{"compound": "Sc3Rh2IrSn3", "space_group": "P-62m", "method": "r2SCAN", "mean Bader charge (Sc) [e]": 1.59, "mean Bader charge (Rh) [e]": -1.55, "mean Bader charge (Ir) [e]": -1.60, "mean Bader charge (Sn) [e]": -0.03}
{"compound": "Pb2Mg(BO3)2", "space_group": "C2/m", "method": "r2SCAN", "mean Bader charge (Pb) [e]": 1.44, "mean Bader charge (Mg) [e]": 1.78, "mean Bader charge (B) [e]": 2.40, "mean Bader charge (O) [e]": -1.58}
{"compound": "Rh3PtGe4", "space_group": "Pm", "method": "r2SCAN", "mean Bader charge (Rh) [e]": -0.41, "mean Bader charge (Pt) [e]": -0.70, "mean Bader charge (Ge) [e]": 0.48}
{"compound": "C12H32Cl2CuN4O8", "space_group": "P-1", "method": "r2SCAN+rVV10", "mean Bader charge (N) [e]": -1.09, "mean Bader charge (H) [e]": 0.09, "mean Bader charge (Cu) [e]": 1.00, "mean Bader charge (C) [e]": 0.19, "mean Bader charge (O) [e]": -1.06, "mean Bader charge (Cl) [e]": 3.30}
{"compound": "yttrium monosilicide (YSi)", "space_group": "Cmcm", "method": "r2SCAN", "mean Bader charge (Y) [e]": 1.49, "mean Bader charge (Si) [e]": -1.49}
{"compound": "Rb2KWO3F3", "space_group": "Fmm2", "method": "r2SCAN", "mean Bader charge (Rb) [e]": 0.90, "mean Bader charge (K) [e]": 0.87, "mean Bader charge (W) [e]": 3.12, "mean Bader charge (O) [e]": -1.15, "mean Bader charge (F) [e]": -0.79}
{"compound": "Hf2Pt3", "space_group": "Cmcm", "method": "r2SCAN", "mean Bader charge (Hf) [e]": 1.89, "mean Bader charge (Pt) [e]": -1.26}
{"compound": "Zn(HF)2(AsF6)2", "space_group": "P-1", "method": "r2SCAN+rVV10", "mean Bader charge (Zn) [e]": 1.57, "mean Bader charge (As) [e]": 3.26, "mean Bader charge (H) [e]": 0.77, "mean Bader charge (F) [e]": -0.69}
{"compound": "Hf4CO", "space_group": "I4_1md", "method": "r2SCAN", "mean Bader charge (Hf) [e]": 0.99, "mean Bader charge (C) [e]": -2.42, "mean Bader charge (O) [e]": -1.53}
{"compound": "MgMn2Te4", "space_group": "Fd-3m", "method": "r2SCAN+rVV10", "mean Bader charge (Mg) [e]": 1.58, "mean Bader charge (Mn) [e]": 0.99, "mean Bader charge (Te) [e]": -0.89}
{"compound": "Hf3ZrAu2", "space_group": "P4mm", "method": "r2SCAN", "mean Bader charge (Au) [e]": -1.52}
{"compound": "BaPdRhO6", "space_group": "P312", "method": "r2SCAN", "mean Bader charge (Ba) [e]": 1.71, "mean Bader charge (Pd) [e]": 1.57, "mean Bader charge (Rh) [e]": 1.93, "mean Bader charge (O) [e]": -0.87}
{"compound": "NdMnSbO", "space_group": "P4/nmm", "method": "r2SCAN", "mean Bader charge (Nd) [e]": 2.07, "mean Bader charge (Mn) [e]": 0.63, "mean Bader charge (Sb) [e]": -1.29, "mean Bader charge (O) [e]": -1.40}
{"compound": "K3BiBr6", "space_group": "P2_1/c", "method": "r2SCAN+rVV10", "mean Bader charge (K) [e]": 0.85, "mean Bader charge (Bi) [e]": 1.55, "mean Bader charge (Br) [e]": -0.68}
{"compound": "LiBa2CuAs2", "space_group": "P-6m2", "method": "r2SCAN+rVV10", "mean Bader charge (Li) [e]": 0.85, "mean Bader charge (Ba) [e]": 1.28, "mean Bader charge (Cu) [e]": -0.06, "mean Bader charge (As) [e]": -1.68}
{"compound": "CaLaMg", "space_group": "I4mm", "method": "r2SCAN", "mean Bader charge (Ca) [e]": 1.08, "mean Bader charge (La) [e]": 0.03, "mean Bader charge (Mg) [e]": -1.11}
{"compound": "MgHfPt4Si2", "space_group": "Amm2", "method": "r2SCAN", "mean Bader charge (Mg) [e]": 1.67, "mean Bader charge (Hf) [e]": 1.92, "mean Bader charge (Pt) [e]": -1.35, "mean Bader charge (Si) [e]": 0.90}
{"compound": "K6InTe4Cl", "space_group": "P6_3mc", "method": "r2SCAN+rVV10", "mean Bader charge (K) [e]": 0.80, "mean Bader charge (In) [e]": 0.77, "mean Bader charge (Te) [e]": -1.18, "mean Bader charge (Cl) [e]": -0.87}
{"compound": "FePt3", "space_group": "I4/mmm", "method": "r2SCAN", "mean Bader charge (Fe) [e]": 1.00, "mean Bader charge (Pt) [e]": -0.33}
{"compound": "TaNbW", "space_group": "Fmm2", "method": "r2SCAN", "mean Bader charge (Ta) [e]": 0.18, "mean Bader charge (Nb) [e]": 0.31, "mean Bader charge (W) [e]": -0.49}
{"compound": "BaCrSe2F", "space_group": "P2_1/m", "method": "r2SCAN", "mean Bader charge (Ba) [e]": 1.56, "mean Bader charge (Cr) [e]": 1.41, "mean Bader charge (Se) [e]": -1.07, "mean Bader charge (F) [e]": -0.82}
{"compound": "La6RuIr2Cl3", "space_group": "C2/m", "method": "r2SCAN+rVV10", "mean Bader charge (La) [e]": 1.41, "mean Bader charge (Ru) [e]": -1.84, "mean Bader charge (Ir) [e]": -1.98, "mean Bader charge (Cl) [e]": -0.88}
{"compound": "Ag2In8Sn", "space_group": "P-1", "method": "r2SCAN", "mean Bader charge (Ag) [e]": -0.43, "mean Bader charge (In) [e]": 0.13, "mean Bader charge (Sn) [e]": -0.15}
{"compound": "MgIr2Al", "space_group": "P4/mmm", "method": "r2SCAN", "mean Bader charge (Mg) [e]": 1.62, "mean Bader charge (Ir) [e]": -1.94, "mean Bader charge (Al) [e]": 2.26}
{"compound": "K4NaF6", "space_group": "R-3c", "method": "r2SCAN", "mean Bader charge (K) [e]": 0.88, "mean Bader charge (Na) [e]": 0.89, "mean Bader charge (F) [e]": -0.74}
{"compound": "ordered Cs0.5Na0.5Sb", "space_group": "Pnma", "method": "r2SCAN+rVV10", "mean Bader charge (Cs) [e]": 0.69, "mean Bader charge (Na) [e]": 0.81, "mean Bader charge (Sb) [e]": -0.75}
{"compound": "BaAg3", "space_group": "Pnma", "method": "r2SCAN", "mean Bader charge (Ba) [e]": 1.25, "mean Bader charge (Ag) [e]": -0.42}
{"compound": "ScCoPtSn", "space_group": "F-43m", "method": "r2SCAN", "mean Bader charge (Sc) [e]": 1.57, "mean Bader charge (Co) [e]": -0.19, "mean Bader charge (Pt) [e]": -1.64, "mean Bader charge (Sn) [e]": 0.26}
{"compound": "Y3FeC4", "space_group": "Immm", "method": "r2SCAN", "mean Bader charge (Y) [e]": 1.69, "mean Bader charge (Fe) [e]": 0.25, "mean Bader charge (C) [e]": -1.33}
{"compound": "Fe6ZnGe6", "space_group": "P6/mmm", "method": "r2SCAN", "mean Bader charge (Fe) [e]": 0.20, "mean Bader charge (Zn) [e]": 0.46, "mean Bader charge (Ge) [e]": -0.28}
{"compound": "CaHg3", "space_group": "P6_3/mmc", "method": "r2SCAN", "mean Bader charge (Ca) [e]": 1.43, "mean Bader charge (Hg) [e]": -0.48}
{"compound": "BaRh2F12", "space_group": "P-1", "method": "r2SCAN+rVV10", "mean Bader charge (Ba) [e]": 1.79, "mean Bader charge (Rh) [e]": 2.27, "mean Bader charge (F) [e]": -0.53}